Calculated properties

C14H11BrClNO [P-1, no. 2] was studied in r2SCAN+rVV10, where its nearest-neighbour bond length d(H–O) equals 1.03 Å, its nearest-neighbour bond length d(C–H) equals 1.08 Å, its nearest-neighbour bond length d(C–N) equals 1.29 Å, its nearest-neighbour bond length d(C–O) equals 1.32 Å, its shortest C–C distance equals 1.38 Å and its nearest-neighbour bond length d(C–Cl) equals 1.74 Å.

NbMnCo [Imma, no. 74] was studied in DFT-r2SCAN, where its shortest Mn–Mn distance equals 2.39 Å, its nearest-neighbour bond length d(Mn–Co) equals 2.42 Å and its nearest-neighbour bond length d(Nb–Co) equals 2.81 Å.

ZrIr2Pt [P4/mmm, no. 123] was studied in DFT-r2SCAN, where its nearest-neighbour bond length d(Ir–Pt) equals 2.80 Å and its nearest-neighbour bond length d(Zr–Ir) equals 2.80 Å.

Within r2SCAN+rVV10, BaIn2PaBr8 [P2/m] is found to have a nearest-neighbour bond length d(Pa–Br) of 2.76 Å, a nearest-neighbour bond length d(In–Br) of 3.11 Å and a nearest-neighbour bond length d(Ba–Br) of 3.21 Å.

BaCu2(PO4)2 [P-1, no. 2] was studied in DFT-r2SCAN, where its nearest-neighbour bond length d(P–O) equals 1.51 Å, its nearest-neighbour bond length d(Cu–O) equals 1.92 Å and its nearest-neighbour bond length d(Ba–O) equals 2.78 Å.

Within r2SCAN+rVV10, Ca8Sb5S [I-4, no. 82] is found to have a nearest-neighbour bond length d(Ca–S) of 2.95 Å and a nearest-neighbour bond length d(Ca–Sb) of 3.10 Å.

Within DFT-r2SCAN, Nb4MnRu3 [P4/mmm, no. 123] is found to have a nearest-neighbour bond length d(Nb–Mn) of 2.64 Å and a nearest-neighbour bond length d(Nb–Ru) of 2.70 Å.

BaTe3 [Pmm2, no. 25] was studied in r2SCAN+rVV10, where its shortest Te–Te distance equals 2.97 Å and its nearest-neighbour bond length d(Ba–Te) equals 3.60 Å.

Sn6Te3SeS2 [C2/m, no. 12] was studied in r2SCAN+rVV10, where its nearest-neighbour bond length d(Sn–S) equals 2.92 Å, its nearest-neighbour bond length d(Sn–Se) equals 2.99 Å and its nearest-neighbour bond length d(Sn–Te) equals 3.10 Å.

Within DFT-r2SCAN, SrNi6Zn6 [Immm] is found to have a nearest-neighbour bond length d(Ni–Zn) of 2.44 Å, a shortest Ni–Ni distance of 2.47 Å, a shortest Zn–Zn distance of 2.54 Å and a nearest-neighbour bond length d(Sr–Zn) of 2.87 Å.

Ag2CuRhCl6 [P1, no. 1] was studied in r2SCAN+rVV10, where its nearest-neighbour bond length d(Cu–Cl) equals 2.24 Å, its nearest-neighbour bond length d(Rh–Cl) equals 2.33 Å and its nearest-neighbour bond length d(Ag–Cl) equals 2.52 Å.

Within r2SCAN+rVV10, Cs2Ag2ZrSe2S2 [C2, no. 5] is found to have a nearest-neighbour bond length d(Zr–S) of 2.42 Å, a nearest-neighbour bond length d(Zr–Se) of 2.55 Å, a nearest-neighbour bond length d(Ag–S) of 2.58 Å and a nearest-neighbour bond length d(Cs–S) of 3.57 Å.